Computed values

Q: What does HISS give for the Ga_Si defect near the interface of Si₃N₄ with the polar faces of Al₀.₂₅Ga₀.₇₅N (2.8 Å into the amorphous Si3N4 from interface 2, the N face, (000-1), of Al0.25Ga0.75N against Si3N4, at a site bonded to 4 N) (remark: one site in one model; one charge is only metastable; the glass itself may hold the carrier; not converged with the cell's size; the same calculation in HSE06 missed its lab check)?
A: The transition level above valence band of Al0.25Ga0.75N (-1/-2) is 5.59 eV, the transition level above valence band of Al0.25Ga0.75N (-1/-3) is 5.28 eV and the transition level above valence band of Al0.25Ga0.75N (-2/-3) is 4.97 eV.